Simulation summary

With ωB97X-D3(BJ), we obtain for the gas-phase silylation ReCl5 + SiH4 → Re(SiH3)Cl4 + HCl a 298 K reaction entropy at 1 bar of 24.5 J/(mol K) and a zero-point vibrational energy contribution to the heat of reaction of -2.7 kJ/mol.
With HSE06 on r2SCAN geometries, we obtain for O on C's site at the C core of the Frank partial of vacancy type in SiC in P63mc (4H polytype, Burgers vector 1/4[0001], line along ⟨11-20⟩, fault plane (0001), lowest core structure found, one defect per 12.3 Å of line) (remark: the same calculation in r2SCAN missed its lab check in Si) a segregation energy to the dislocation with E_F at VBM + 0.74 eV, sign chosen so that positive means attraction of 1.29 eV and a segregation energy to the dislocation with E_F at VBM + 2.27 eV, sign chosen so that positive means attraction of 3.35 eV.
Calculations on a single interstitial Rh atom in a-MgAl₂O₄ (E_F at midgap) with r2SCAN+rVV10 on r2SCAN geometries (remark: not checked against measurements; a learned potential made the glass) yield a minimum-energy charge state q of 1 e.
With r2SCAN-D4//ωB97X-D3(BJ), we obtain for the pre-reactive complex for the protonolysis reaction Ta(CH₃)Cl₂F₂ + HF → TaCl₂F₃ + CH₄ in the gas phase (singlet state) (remark: not checked against measurements) a H_rel (298 K, separated reactants as zero) of -23.1 kJ/mol.
With r2SCAN+rVV10, we obtain for the band of the Si-O stretch of OH bonded to Hf and Si (2 modes per cell) at the reacting site after the step O-H* + HfCl4 → O-HfCl3* + HCl on α-quartz SiO₂(10-10) surface with 7.6 vicinal silanols/nm² (cell area 1.3 nm²) (remark: such values missed their lab check in r2SCAN+rVV10; the product may have lower forms) a mean harmonic wavenumber weighted by IR intensity of 889 1/cm and a harmonic wavenumber ν̃ of the deuterated analogue (D instead of H) of 886 1/cm.
Calculations on the band of the bend of OH bonded to three Ti (2 modes per cell) at the reacting site before the step O-H* + SiMe3(NMe2) → O-SiMe3* + HNMe2 on TiN(111):O (full layer at next-N sites) with H on 1 in 3 O (cell area 0.9 nm²) with rev-vdW-DF2 (remark: not checked against measurements; an idealized termination) yield an infrared intensity per cell for polarization perpendicular to the surface of 0.0 km/mol.
With optB86b-vdW on r2SCAN geometries, we obtain for La diffusion by exchange with a vacancy in AlOs in Pm-3m, #221 (initial configuration La on Os site plus V(Os), ground-state pair has La shifted to the Al site) (remark: the same calculation in r2SCAN missed its lab check; an upper bound) an E_a for diffusion at constant c_v of 2.45 eV.
With r2SCAN+rVV10, we obtain for Mg_5/1T-PtSe₂ (monolayer) (remark: this method missed its lab check; reactions weren't searched for, so a lower one may exist) a relative energy of the surface-bond-cleaving geometry versus the lowest-lying intact geometry of -5.99 eV.
With harmonic transition-state theory on r2SCAN+rVV10//rev-vdW-DF2, we obtain for the step in which adsorbed H₂O and adsorbed I react to give adsorbed HI and adsorbed OH on Pt(111) (remark: the same calculation in rev-vdW-DF2 missed its lab check on barriers; probably too high; no saddle, and the path may rise further) a log10 of the forward reaction rate per site in s⁻¹ at unit coverages and 200 °C of -11.0, a log10 of the forward reaction rate per site in s⁻¹ at unit coverages and 300 °C of -6.8 and a log10 of the forward reaction rate per site in s⁻¹ at unit coverages and 400 °C of -3.9.
With r2SCAN with a full core hole, we obtain for an O atom (neighbours Zn at 1.93 Å (which has 4 O), Zn at 1.95 Å (3 O), Ga at 1.96 Å (4 O), Zn at 1.97 Å (4 O); 2.86 Å from the defect) at an O vacancy (charge +2; the missing O was bonded to 4 Zn; nearest metals Zn at 2.4 Å, Zn at 2.5 Å, Zn at 2.5 Å, Zn at 2.7 Å and Zn at 3.6 Å) in amorphous Ga-Zn oxide (Ga:Zn = 1:5) (1 eV broadening, energy scale calibrated to ZnO's measured peak) (remark: such values missed their lab check; a learned potential made the glass) a photon energy at which the O K-edge absorption cross section first reaches 0.25 Mb of 532.40 eV, an E_centroid (O K-edge XAS, 528–548 eV) of 539.04 eV, a location of the 1st of 4 maxima in the O K-edge absorption cross-section of 534.7 eV, an absorption peak position E_peak at the O K edge (peak 2 of 4) of 536.5 eV, an energy of the 3rd of 4 absorption maxima at the oxygen K edge of 538.2 eV and a X-ray absorption peak energy E_p (O K edge, 4th of 4 peaks) of 546.7 eV.
With HSE06 ΔSCF on r2SCAN+rVV10 geometries, we obtain for a Ti atom (in Cl3Ti; bonded to 3 Cl, and to As of the surface) of the adsorbed product of the step TiCl4 → TiCl3* + Cl* on bare InAs(110) surface (coverage 0.64 × 10¹⁴ cm⁻²) (remark: not checked against measurements; the product may have lower forms; less sure, as electrons probably drifted into a level that the hole pulls down; less sure for a transition metal in a compound) a Ti 2p3/2 BE shift from Ti with 4 bonded Cl neighbors in TiCl₄ vapor of -3.81 eV.
With DFT (r2SCAN), we obtain for a C interstitial (Cᵢ) in Ta₂N in P-31m, #162 (other low-energy geometry: C_N with the ejected host N off-lattice, C–Ta coordination number 6, C offset 0.04 Å from the nearest ideal N site) (remark: rough, from a coarse k-mesh) a relaxation volume of 4.3 Å³.